According to r2SCAN+rVV10, NiAs-type zirconium monotelluride has a mean absorption of a small sphere in water from 700 to 1350 nm of 5.4 μm² per μm³ and a mean absorption of a small sphere in water from 400 to 700 nm of 18.2 μm² per μm³.
According to r2SCAN, CaPdIn₂ intermetallic (Cmcm) has a mean absorption of a small sphere in water from 700 to 1350 nm of 6.0 μm² per μm³ and a mean absorption of a small sphere in water from 400 to 700 nm of 18.0 μm² per μm³.
According to r2SCAN, AuGa₈ intermetallic (R3̄m) has a mean absorption of a small sphere in water from 700 to 1350 nm of 0.8 μm² per μm³ and a mean absorption of a small sphere in water from 400 to 700 nm of 3.3 μm² per μm³.
At the r2SCAN level, thorium ruthenium silicide (ThRu₃Si₂) (P6/mmm) shows a mean absorption of a small sphere in water from 700 to 1350 nm of 4.5 μm² per μm³ and a mean absorption of a small sphere in water from 400 to 700 nm of 15.4 μm² per μm³.
At the r2SCAN level, scandium ruthenium carbide (Sc₃RuC₄) (Immm) (wavelength: 633, thickness: 10) shows a mean absorption of a small sphere in water from 700 to 1350 nm of 3.7 μm² per μm³ and a mean ε2 of the transitions between bands from 800 to 2500 nm of 13.5.
At the PBEsol level, NbMo₂Al intermetallic (P4₂/mmc) (wavelength: 633, thickness: 10) shows a mean absorption of a small sphere in water from 700 to 1350 nm of 3.5 μm² per μm³ and a mean ε2 of the transitions between bands from 800 to 2500 nm of 61.6.
According to r2SCAN, antimony phosphide (SbP) (Fm3̄m) has a mean absorption of a small sphere in water from 700 to 1350 nm of 1.0 μm² per μm³ and a mean absorption of a small sphere in water from 400 to 700 nm of 4.0 μm² per μm³.
At the r2SCAN level, beryllium arsenide (BeAs₉) (P3m1) shows a mean absorption of a small sphere in water from 700 to 1350 nm of 5.9 μm² per μm³ and a mean absorption of a small sphere in water from 400 to 700 nm of 9.4 μm² per μm³.